{"compound": "Si2TaTi", "space_group": "Immm", "system": "(100) facet, 8.9 Å film", "method": "PW91", "electron work function [eV]": 4.07}
{"compound": "LaRhSi3", "space_group": "I4mm", "system": "(100) surface, 4.2 Å film", "method": "PBEsol", "electron work function [eV]": 4.15}